DFT results

## lithium tin iodide Li2SnI4 (P-1), P-1 order
PBEsol results
total-energy difference E − E(ordered C2/m): -4.027 meV per atom

## GaNbO4 (P1), P1 order with 59% unlike pairs
PBEsol results
remark: doubtful: it relaxed to a cell whose proportions differ from the given one's by over 8%
total-energy difference E − E(ordered C2/m): 86.93 meV per atom

## hafnium titanium selenide HfTiSe4 (C2/c)
HSE06+D3(BJ) results
remark: doubtful: it includes the strain energy of another functional's geometry
total-energy difference E − E(ordered C2/m): -0.159 meV per atom

## cobalt palladium selenide Co2PdSe4 (P1), Cm order
HSEsol results
remark: doubtful: it includes the strain energy of another functional's geometry
total-energy difference E − E(ordered C2/m): 67.55 meV per atom

## lead mercury telluride PbHgTe2 (C2/m), R-3m order
MACE-MPA-0 (machine-learned potential) results
total-energy difference E − E(ordered C2/m): -1.980 meV per atom

## Sb4As2SeS2 (P1), Cm order
PET-OMAD-S (machine-learned potential) results
total-energy difference E − E(ordered C2/m): -6.190 meV per atom

## V2MoSe6 (P1), P1 order
PET-MAD-S 1.6 (machine-learned potential) results
remark: doubtful: it includes the strain energy of another functional's geometry
total-energy difference E − E(ordered C2/m): 5.840 meV per atom

## SnTeS4 (P-1), P-1 order with 50% unlike pairs
PBE0 results
remark: doubtful: it includes the strain energy of another functional's geometry
total-energy difference E − E(ordered C2/m): -28.50 meV per atom